Q: What does transition-state theory on PBE0-D3(BJ) give for the gas-phase reaction GaH2(NiPr2) → GaH3 + iPrN=CMe2 (remark: not checked against measurements)?
A: The common logarithm of the unimolecular rate coefficient in the high-pressure limit (s⁻¹), 200 °C is -1.2, the common logarithm of the unimolecular rate coefficient in the high-pressure limit (s⁻¹), 300 °C is 1.4 and the common logarithm of the unimolecular rate coefficient in the high-pressure limit (s⁻¹), 400 °C is 3.2.

Q: What does DLPNO-CCSD(T)/CBS//B3LYP-D4 plus ωB97M-V/SMD solvation give for the aqueous reaction H15FSi10 (SMILES F[SiH]1[SiH]2[SiH2][SiH]3[SiH2][SiH]([SiH2]2)[SiH2][SiH]1[SiH2]3) + H2O2 → H15FOSi10 (SMILES F[SiH]1O[SiH]2[SiH2][SiH]3[SiH2][SiH]([SiH2]2)[SiH2][SiH]1[SiH2]3) + H2O (undissociated molecules at 1 mol/L in pure water, no explicit solvent) (remark: checked against only a few measurements)?
A: The ΔG of reaction (25 °C) is -506.0 kJ/mol.